DFT results

InMe3 adsorbed on fluorinated monoclinic HfO2(-111), with 18.3 F per nm², coverage 0.76 per nm², reacted: split into InC2H6 (on F) and CH3 (on Hf), 1 In-C bond opened by ωB97M-V//r2SCAN+rVV10 (remark: not checked against measurements; the surface is metastable, as it has a lower form; other products may be lower) => energy change on reactive adsorption of the gas-phase molecule (negative if exothermic) -1.34 eV
bond scission of adsorbed CH₃C(C)CC(CH₃)CHO that gives CH₃C(C)CC(CH₃)CO* and H* on ruthenium (101̄1) by rev-vdW-DF2 (remark: this method missed its lab check) => reaction barrier measured from the adsorbed reactant 0.15 eV
an extra Cu atom in amorphous Ta2N, relaxed from the largest voids, mean over sites by PBEsol on r2SCAN geometries (remark: the same calculation in r2SCAN missed its lab check; a learned potential made the glass; the glass settled further at some sites; single hops understate the barrier to diffusion) => single-hop diffusion barrier, easiest hop 1.73 eV, E_sol(TS) of the lowest-barrier hop, ref. bulk Cu 1.53 eV
the reaction TiI4* + AlH3* → AlH3I* + TiI3* on Al-terminated Al3Ti(110) by harmonic transition-state theory on RPBE//rev-vdW-DF2 (remark: no saddle was found on the path) => log10 of the forward rate coefficient in s⁻¹ per surface site at 200 °C, for unit coverages of the reactants 6.1, log10 of the forward rate coefficient in s⁻¹ per surface site at 300 °C, for unit coverages of the reactants 7.5, log10 of the forward rate coefficient in s⁻¹ per surface site at 400 °C, for unit coverages of the reactants 8.5, base-10 logarithm of the per-site reverse rate constant in s⁻¹ at 300 °C and unit coverages 5.7